ordered ZnS0.75Se0.25 (Pmm2) by DFT (LDA) → calculated band gap 1.80 eV
CaO (P63/mmc) by DD-PBE0 → calculated band gap 5.84 eV; vs expt.: CaO (NaCl type, Fm-3m): band gap 7.0 eV (approximate value)